With r2SCAN, we obtain for ordered ZnSe0.5Te0.5 (space group No. 160) an average electron effective mass of 0.13 m_e.
With PBEsol, we obtain for silver aluminium telluride (space group No. 122) an average electron effective mass of 0.10 m_e.